Calculations on an O atom (bonded to H and C, and to 2 Hf of the surface; donating an H bond to O) of intact adsorbed EtOH on clean (001) face of HfO2 in the monoclinic phase (areal coverage of 0.95 per square nanometer) with r2SCAN on r2SCAN+rVV10 geometries (remark: the surface is metastable, as it has a lower form; at best metastable, as a reacted form is lower) yield a net Bader charge of the oxygen atom in the ground state of -1.29 e, a Bader charge on core-ionised O, counting the hole's positive charge of -0.82 e and an increase in the adsorbate's Bader electron population with the core hole (an overestimate of the charge transfer) of 0.22.

Calculations on an interstitial Ag atom in α-quartz silicon(IV) oxide (P3_221) (net charge +1 e) with DFT (r2SCAN) yield a Bader partial charge q on one oxygen atom lying 3.3 Å from the defect center of -1.61 e and a Bader partial charge q on one oxygen atom lying 3.5 Å from the defect center of -1.61 e.

With r2SCAN on r2SCAN+rVV10 geometries, we obtain for a surface O atom (bonded to 4 Al; 3.5 Å below the surface's top heavy atom; O-Al 1.85 to 1.97 Å; one of 5 alike) of OH-terminated α-Al2O3(1-102) with terminal and bridging OH densities of 4.1 and 4.1 nm⁻², respectively a net Bader charge of the oxygen atom in the ground state of -1.68 e and a Bader charge on core-ionised O, counting the hole's positive charge of -0.96 e.